First-principles data

alpha-alumina in R$\bar{3}$c, rhombohedral, N$_{O}$ center, charge -1, atom: Al with 1 N at 1.82 Å and 5 O at 1.88 to 2.03 Å, 1.8 Å from the defect; HSE06 ΔSCF on r2SCAN geometries (remark: such values missed their lab check, which had only other elements); Al 2p core-level shift (CLS) referenced to the ideal bulk crystal: -1.17 eV
aluminum nitride (AlN), S$_{N}$ center, charge +1, atom: Al with 3 N at 1.85 Å and 1 S at 2.26 Å, 2.3 Å from the defect; PBEsol ΔSCF on r2SCAN geometries (remark: such values missed their lab check, which had only other elements); Al 2p core-level shift (CLS) referenced to the ideal bulk crystal: 0.67 eV
amorphous Al$_{2}$O$_{3}$ film on amorphous SiO$_{2}$, Al atom (bonded to 1 H at 1.62 Å and 3 O at 1.73 to 1.82 Å; bonded to the added H; 4.6 Å into the amorphous Al2O3 from the interface) at interstitial H (charge -1; 5.4 Å into the amorphous Al2O3 from the interface) in a stack; PBEsol ΔSCF on HSE06 geometries (remark: atoms' shifts narrowly missed their lab check; one small model of the interface; includes a wider rearrangement of the stack; atoms move off their sites; the frozen core made Al's shifts 12% off in test molecules); ΔE$_{B}$(Al 2p) relative to the same atom in the defect-free system: -1.18 eV; Al 2p chemical shift due to initial-state effects, relative to the same atom in the defect-free system: -1.03 eV; final-state relaxation contribution to the Al 2p BE shift vs. the same atom with no defect: -0.15 eV
amorphous ZrO$_{2}$ film on amorphous Al$_{2}$O$_{3}$, Al atom (bonded to 3 O at 1.79 to 1.84 Å and 1 Al at 2.62 Å; 1.5 Å from the defect's centre; 4.7 Å into the amorphous Al2O3 from the interface) at an O vacancy (charge 0; 5.2 Å into the amorphous Al2O3 from the interface) in a stack; PBEsol ΔSCF on HSE06 geometries (remark: atoms' shifts narrowly missed their lab check; one small model of the interface; the frozen core made Al's shifts 12% off in test molecules); Al 2p core-level shift with respect to the mean binding energy in the interior of a-Al$_{2}$O$_{3}$ without the defect: -1.09 eV; initial-state (IS) core-level shift ΔE$_{IS}$ of Al 2p, with the mean binding energy inside the defect-free amorphous Al$_{2}$O$_{3}$ taken as zero: -0.48 eV; Al 2p binding energy shift arising from final-state effects, relative to the average line inside the amorphous Al$_{2}$O$_{3}$ in the absence of the defect: -0.61 eV
amorphous Al$_{2}$O$_{3}$ film on amorphous InGaZnO$_{4}$, Al atom (bonded to 3 O at 1.72 to 1.74 Å and 1 N at 2.00 Å; bonded to the added N; 3.8 Å into the amorphous Al2O3 from the interface) at an O vacancy with added N (charge +3; spin moment 2 μB; 2.2 Å into the amorphous Al2O3 from the interface) in a stack; HSE06 ΔSCF (remark: atoms' shifts narrowly missed their lab check; one small model of the interface; the mean of any spin-split line; includes a wider rearrangement of the stack; atoms move off their sites; the frozen core made Al's shifts 12% off in test molecules); Al 2p core-level shift with respect to the mean binding energy in the interior of a-Al$_{2}$O$_{3}$ without the defect: 0.93 eV